{"formula": "low-density amorphous InGaZnO4 (5.24 g/cm³)", "case": "Zn atom (bonded to 4 O; 3.59 Å from the defect) at interstitial H (charge -1; as a hydroxyl; nearest metals Ga at 2.4 Å, Zn at 2.5 Å, Ga at 3.1 Å, Ga at 3.6 Å and Zn at 3.6 Å)", "xc": "LAK on r²SCAN geometries", "remark": "such values missed their lab check; a learned potential made the glass; it may ionize in a larger cell; metals trap two of the electrons, and in HSE06 such forms are almost never as stable as charge +1; includes a lasting rearrangement of the glass", "zinc-67 quadrupolar coupling C_Q [MHz]": 22.2}